First-principles data

Crystal; Symmetry; System; experiment; Method; Remark; Net moment [μB per atom]
Pb2Fe2OS2F2; I4/mmm; at 2 GPa; -; AM05; -; 0.85
Co2In3; P-3m1; -; -; HSE; -; 0.76
GaMnSn; I4mm; -; -; HSE; -; 0.00
F6FeW; Fm-3m; -; -; sX-LDA; -; 0.25
MnReRh4Al6; I4/mmm; -; -; vdW-DF-cx; -; 0.25
AgCo8Pd; C2/m; -; -; HSE; doubtful: the cell isn't fully relaxed; 1.68
Mn3Pt2; P4/mmm; -2% uniaxial strain along [100]; -; PBEsol+SOC; "not the ground state; doubtful"; 1.71
O4VW; Imm2; -; -; optB86b-vdW; -; 0.34
BaMn2Sb2; I4/mmm; +2% uniaxial strain along [100]; -; GGA-PBEsol; not the ground state; 1.43
AuCo2Fe2Ti; Imm2; -; -; r2SCAN+rVV10; doubtful; 1.20
chromium phosphide; I41md; on the lattice of VP; -; r²SCAN; -; 0.53
RuCu2Ag; F-43m; -; -; HSEsol; -; 0.53
NbReSeTe3; P3m1; -; -; vdW-DF-C09; doubtful: a missing or small moment may come from starting with too little spin, or none; 0.00
L12 CrPt3; Pm-3m; +2.25% biaxial strain in the (110) plane; unstrained CrPt3 (Cu3Au type, Pm-3m): saturation moment per atom 0.545 μB (0 K, ordered state); r2SCAN+SOC; -; 0.76
N3VZr2; C2/m; -; -; r2SCAN+rVV10; -; 0.35
alpha-O; C2/m; at 3 GPa; -; PBEsol+D3(BJ); -; 1.00
NbO7Sc2V; Cm; -; -; PBEsol+SOC; -; 0.18
CoFe3Nb2; R-3m; -; -; r2SCAN-L; -; 0.66
FeCo2Ga; Fm-3m; +0.75% uniaxial strain along [111]; unstrained FeCo2Ga (Fm-3m): saturation moment per atom 1.29 μB; LDA; -; 1.23
Al2MnPb; I4/mmm; on the lattice of MnGaAl2; -; HISS; -; 0.91
CrRbSTe; Cm; -; -; r²SCAN; -; 0.75
IrMn7; I4/mmm; -; -; r²SCAN; doubtful; 0.49
manganese metasilicate; R-3; +1.6% biaxial strain in the (0001) plane; -; HSE; -; 0.00
Al3Hf2MnTi; P6mm; -2% uniaxial strain along [11-20]; -; GGA-PBEsol; -; 0.16
hcp cobalt; P63/mmc; +2% uniaxial strain along [1-100]; unstrained Co (hcp, P63/mmc): saturation moment per atom 1.71 μB; PBEsol+SOC; -; 1.58
ordered Mn3In0.5Ga0.5C; Fm-3m; -2% uniaxial strain along [001]; -; GGA-PBEsol; -; 0.80
V3Nb3Pt2; R32; on the lattice of Ta3Nb3Pt2; -; BLYP; -; 0.17
Ba3Fe2O9Pb; P-3m1; -; -; PBEsol+SOC; not the ground state; 0.52
MnRh2Sb; Fm-3m; on the lattice of MnCo2Sb; -; r²SCAN; -; 1.23
Co7Ga; Fm-3m; -; -; MS-B86bl; -; 1.38
Pd6Sc4TiV; C2/m; -; -; r²SCAN; doubtful; 0.22
InMnPd2; Fm-3m; at 2.5 GPa; -; LDA (VWN); -; 1.03